Computed values

| Formula | System | Method | Remark | VBM depth below vacuum [eV] |
|---|---|---|---|---|
| CdI2 | two-dimensional structure | LDA | - | 6.35 |
| GeTe | two-dimensional structure | HSE06 | - | 4.88 |
| ordered GaTe0.25Se0.25S0.5 | two-dimensional structure | r²SCAN+D4 | doubtful | 5.54 |
| ZrSe2 | sheet, +2.4% uniaxial strain along a shortest lattice vector | PBEsol | - | 5.54 |
| VReSe2S2 | sheet, +1% uniaxial strain in its plane, at right angles to a shortest lattice vector, other dimensions held | PW91 | doubtful | 5.28 |
| WTeS | two-dimensional structure | PBEsol | - | 4.85 |
| InGa5Te6 | sheet | PBEsol+D3(BJ) | - | 5.07 |
| AlBP2 | two-dimensional structure | PBEsol | - | 5.31 |
| GaS | sheet, +3% biaxial strain in its plane | LDA | - | 6.30 |
| ordered SnS0.75Se0.25 | two-dimensional structure | RPBE | doubtful | 3.98 |
| GeBiSbSe4 | two-dimensional structure | LDA | doubtful | 5.94 |
| ordered W0.5Mo0.5Se2 | two-dimensional structure, biaxial in-plane strain ε = +3% | PBEsol | - | 5.39 |
| ZrTi2SnS8 | two-dimensional structure, biaxial in-plane strain ε = +2% | PW91 | - | 6.34 |
| PbO | two-dimensional structure | HSE06 | - | 5.14 |
| InTe | sheet, on the lattice of InSe | PBE | - | 4.99 |
| CdPbO2 | sheet, +1% biaxial strain in its plane | MS2 | doubtful | 3.97 |